Computed values

## amorphous InGaZnO4 of low density (5.24 g/cm³), O atom (bonded to 2 In, 1 Ga and 1 Zn; 3.75 Å from the defect) at an O vacancy (charge +2; the missing O was bonded to 2 Ga and 2 Zn; nearest metals Zn at 1.8 Å, Zn at 2.5 Å, Ga at 2.5 Å, Ga at 2.6 Å and Zn at 3.5 Å)
r²SCAN results
remark: not checked against measurements; a learned potential made the glass; includes a lasting rearrangement of the glass; without the cell's charged background, about 0.2 eV higher per unit of positive charge; with the core hole its sign may differ
O 1s BE shift (initial state only) vs. mean O BE of the defect-free film: 0.60 eV
initial-state O 1s core-level binding energy shift relative to the same atom in the defect-free structure: -0.19 eV

## a-In–Ga–Zn–O with cation ratio In:Ga:Zn = 1:1:4, O atom (neighbours Zn at 1.99 Å (which has 4 O), Zn at 2.00 Å (4 O), Zn at 2.02 Å (3 O), Zn at 2.03 Å (3 O); 1.81 Å from the defect) at an O vacancy holding two H (charge 0; as two H on metals; the missing O was bonded to 4 Zn; nearest metals Zn at 1.9 Å, Zn at 2.0 Å, Zn at 2.1 Å, Zn at 2.1 Å and Zn at 3.7 Å)
r²SCAN results
remark: not checked against measurements; a learned potential made the glass; includes a lasting rearrangement of the glass; with the core hole its sign may differ
O 1s BE shift (initial state only) vs. mean O BE of the defect-free film: 0.17 eV
initial-state O 1s core-level binding energy shift relative to the same atom in the defect-free structure: 0.51 eV

## amorphous gallium zinc oxide with an atomic Ga:Zn ratio of 1:5, O atom (bonded to 4 Zn; 3.24 Å from the defect) at interstitial H (charge -1; as H on metal; nearest metals Zn at 1.6 Å, Zn at 1.7 Å, Zn at 3.2 Å, Zn at 3.2 Å and Zn at 3.2 Å)
r²SCAN results
remark: not checked against measurements; a learned potential made the glass; usually not the lowest form at this charge; without the cell's charged background, about 0.2 eV higher per unit of positive charge; with the core hole its sign may differ
O 1s BE shift (initial state only) vs. mean O BE of the defect-free film: 0.21 eV
initial-state O 1s core-level binding energy shift relative to the same atom in the defect-free structure: 0.12 eV

## a-In–Ga–Zn–O with cation ratio In:Ga:Zn = 2:2:1, O atom (bonded to 2 In and 1 Ga; to 3 In and 1 Ga without the defect; 3.47 Å from the defect) at interstitial H (charge +1; as a hydroxyl; nearest metals In at 2.6 Å, In at 2.8 Å, In at 2.9 Å, In at 3.0 Å and Ga at 3.1 Å)
r²SCAN results
remark: not checked against measurements; a learned potential made the glass; without the cell's charged background, about 0.2 eV higher per unit of positive charge; with the core hole its sign may differ
O 1s BE shift (initial state only) vs. mean O BE of the defect-free film: -0.38 eV
initial-state O 1s core-level binding energy shift relative to the same atom in the defect-free structure: 0.01 eV